First-principles data

HSE with exchange set by host (25% Si, 33% Ge) gives Ga-doped Ge (10^19.75 cm⁻³) grown at 900 °C (remark: in holes, at the solubility limit) a base-10 logarithm of the doping limit per cm³ of 20.72.
PBEsol predicts that Si: the Si(001) surface with 2 O and 4 H added, and 2 Si removed, structure f85f68 has a ΔE vs. initial structure of -5.22 eV.
GGA-PBE predicts that H–Si–O–Si(O)–OCH3 dimers has a steric and strain contribution to the energy of 0.61 eV per dimer and an ionization potential (IP) of 4.13 eV.
r²SCAN+rVV10 gives tetragonal BeAu2I4 [#88] a mass per unit volume of 6.20 g/cc, a signed distance to the hull of all other phases (positive above) of 45 meV atom⁻¹ and a cohesive energy per atom of 2.73 eV atom⁻¹.
r²SCAN (on a learned potential's structures, which DFT didn't relax again where its forces were small, with any size correction from that potential's own relaxations) gives cubic Y2Pt2O7 [#227] (ion: Cu, by: interstitial, directions: 1) an activation energy for interstitial copper hopping of 2.15 eV.
r²SCAN gives HfO2: the (−111) surface of monoclinic HfO2 with 3 F, 1 O and 2 H added, structure f59f0e a ΔE vs. initial structure of -1.29 eV.
r²SCAN gives orthorhombic LaRu2C2 [#70] an atomic volume of 14.1 A^3/atom.
r²SCAN gives Ni4Sb3Te3 [Pm] a mass per unit volume of 7.53 g/cc, a cohesive energy per atom of 3.53 eV atom⁻¹ and a DOS at E_F of 0.477 per eV per atom.